Calculated properties

When monoclinic Mg3Zn8Ga (space group #8) is calculated with HSE06 hybrid DFT, the electronic density of states near the Fermi level (within about 0.4 eV) is 0.243 states/eV per atom.
When tetragonal Ta4FeZn (space group #124) is calculated with vdW-DF3-opt1, the electronic density of states near the Fermi level (within about 0.4 eV) is 1.071 states/eV per atom.
We ran HSE06 hybrid DFT on α-titanium(III) oxide(11-20) surface (slab thickness = 7.6 Å) and found that its calculated bandgap energy is 0.88 eV. Measurements on bulk Ti2O3 (corundum, R-3c) find a band gap of 0.1 eV (approximate, low-temperature insulating phase).
We ran r2SCAN+rVV10 on a neutral selenium-on-tellurium antisite defect (Se_Te) (site 3 of 3) in monoclinic WMo3Se5Te3 (space group #6) (supercell size: 24 atoms) and found that its mean outward displacement of first-shell atoms from the defect site is -0.044 Å and its largest atomic shift in the host crystal is 0.045 Å.
We ran HSE06 hybrid DFT on Co substituting for Cu in AuCu3 (space group P63/mmc) (1 in 18) (remark: doubtful) and found that its electronic density of states near the Fermi level (within about 0.4 eV) is 0.255 states/eV per atom and its total spin moment per cell is 1.989 μB.
We ran SOGGA on the (110) surface of GaVO4 (space group Cmcm) (13.8 Å film) (remark: doubtful: it includes the strain energy of another functional's geometry) and found that its surface energy is 2.08 J m⁻².
When neutral oxygen in an interstitial position (O_i) in rocksalt tantalum carbide (supercell size: 32 atoms) is calculated with r2SCAN meta-GGA, the largest atomic shift in the host crystal is 0.369 Å.
We ran r2SCAN+SOC on tetragonal TiV2Sn (space group #131) and found that its ΔH_f is -0.14 eV/atom.
When tetragonal NaAcPb2S4(1 0 0) surface (space group #139) (slab thickness = 5.9 Å) is calculated with HSEsol, the EA is 2.23 eV.
We ran DFT (PBEsol) on monoclinic InGa5Al4P6Sb4 (space group #8) and found that its energy of mixing ΔE_mix (reference states: In3Al2P3Sb2 and Ga3Al2P3Sb2, both in space group R3m) is -1.619 meV atom⁻¹.
When a neutral zinc monovacancy (V_Zn) in tetragonal MoPd6Zn (space group #123) (supercell size: 32 atoms) is calculated with r2SCAN meta-GGA, the electronic density of states near the Fermi level (within about 0.4 eV) is 0.649 states/eV per atom.
We ran r2SCAN meta-GGA on rhombohedral Mn2Cr3AlSe8 (space group #166) and found that its atomic volume is 21.7 A^3/atom.
We ran r2SCAN meta-GGA on monoclinic Sc2AlNbO7(0 1 0) surface (space group #8) (slab thickness = 8.9 Å) and found that its EA is 2.48 eV.
We ran optPBE-vdW on orthorhombic Ti2V2Cu (space group #69) and found that its electronic density of states near the Fermi level (within about 0.4 eV) is 1.249 states/eV per atom.
We ran DFT (PBEsol) on a neutral uranium interstitial (U_i) in monoclinic UCd2O5 (space group #15) (supercell size: 32 atoms) and found that its largest atomic shift in the host crystal is 2.009 Å.
When substitutional fluorine on the oxygen site (F_O) (next to 2 Mn and 1 Pd) in a sheet of MnPdO4 (1/24 substitution) is calculated with r2SCAN+rVV10 (remark: not the ground state), the EA is 6.55 eV.
When hexagonal Mg2RhAl3(10-10) surface (space group #194) (slab thickness = 13.6 Å) is calculated with r2SCAN meta-GGA, the work function Φ is 3.83 eV.
When cubic Ti4CuNi7Al4 (space group #215) is calculated with DFT (PBEsol), the atomic volume is 12.5 A^3/atom.
When hexagonal TaAgS2(10-10) surface (space group #194) (slab thickness = 14.2 Å) is calculated with r2SCAN+D3(BJ)-ATM, the work function Φ is 4.39 eV.
When a neutral Y vacancy in MgY4Te5 (space group I4/m) (30-atom cell) is calculated with r2SCAN meta-GGA, the mean outward displacement of first-shell atoms from the defect site is -0.043 Å and the largest atomic shift in the host crystal is 0.172 Å.
We ran PET-OMAD-S (machine-learned potential) on tetragonal Sc2In3 (space group #83) and found that its atomic volume is 22.0 A^3/atom.
When trigonal MgZrSb2(10-10) surface (space group #164) (slab thickness = 3.5 Å) is calculated with DFT-LDA, the work function Φ is 4.45 eV.
We ran MS-B86bl on tetragonal Hf2PtSi2 (space group #127) and found that its electronic density of states near the Fermi level (within about 0.4 eV) is 0.368 states/eV per atom.
We ran r2SCAN+SOC on the (100) surface of Pt4PdCu4 (space group I4/mmm) (8.0 Å film) and found that its electronic density of states near the Fermi level (within about 0.2 eV) is 0.863 states/eV per atom.
When the (0001) surface of In2Te3 (space group R-3c) (13.3 Å film) is calculated with HSE06 hybrid DFT (remark: doubtful), the work function Φ is 5.88 eV.
When a nanosheet of orthorhombic boron monoselenide (space group #42) (1 monolayer) is calculated with HSE06+D3, the calculated bandgap energy is 3.54 eV.
We ran PBEsol+DMFT on a neutral phosphorus monovacancy (V_P) in tetragonal BaMnRhP2 (space group #119) (supercell size: 25 atoms) and found that its long-time d-shell moment in the paramagnet (maximum over sites) is 2.933 μB and its largest equal-time local magnetic moment of any d shell is 3.214 μB.
When monoclinic CaMg2Cu2(0 1 0) surface (space group #12) (slab thickness = 8.1 Å) is calculated with HSE12s, the calculated bandgap energy is 0.00 eV.
We ran r2SCAN meta-GGA on a neutral hydrogen monovacancy (V_H) (site 2 of 2) in tetragonal Sr2NiH5 (space group #107) (32-atom supercell, referenced to the pure elements) (remark: doubtful: the cells may be in different spin or electronic states, so their differences needn't come from the stated change) and found that its formation energy is 0.28 eV.
We ran SevenNet-0 (machine-learned potential) on neutral hydrogen in an interstitial position (H_i) in trigonal RbAgSiF6 (space group #149) (27-atom supercell, referenced to the pure elements) and found that its formation energy is 0.81 eV.
When S substituting for P in Ta3AsP2 (space group P-6m2) (1 in 8) is calculated with HSE06 hybrid DFT, the substitution energy is -0.02 eV.
When tetragonal Ti2Ni2CuAl5 (space group #127) is calculated with EAM (force field), the wavenumber of the lowest-lying optical phonon at the Brillouin zone centre (negative if imaginary) is 38.20 1/cm.